Computed values

| Formula | Symmetry | Case | Functional | Result |
|---|---|---|---|---|
| Pb₂Sn₃HgS₆ | P1, No. 1 | Bi_Sn center (site 2 of 3), substituted fraction x = 1/9 | HSE06 | calculated E_gap (HOMO-LUMO) 0.000 eV |
| Pd6Ga8Al | R-3 | (10-11) surface, 11.7 Å film | r²SCAN | calculated band gap 0.00 eV |
| Co₃Ni₈ | C2/m, No. 12 | - | PBEsol | shortest nearest-neighbor distance 2.423 Å |
| PdAuAg₄ | C2/m, No. 12 | - | PBEsol | formation enthalpy -0.07 eV atom⁻¹ |
| CrRh4 | I4/m | (110) surface, 4.2 Å film | PBEsol | average DOS within approximately ±0.2 eV of the Fermi level 1.873 states/eV per atom; spin polarization ratio near the Fermi energy 21.04 %; maximum spin magnetic moment on a single atom 2.064 Bohr magnetons |
| MgZrPdZn | F4̄3m, No. 216 | - | PBEsol | volume 16.9 Å³/atom |
| TiNb₃C₂N₂ | I4/mmm, No. 139 | - | PET-OMat-S (machine-learned potential) | bulk modulus K 286 GPa |
| CuMnGaS₃ | P1, No. 1 | - | r²SCAN | maximum spin magnetic moment on a single atom 4.294 Bohr magnetons |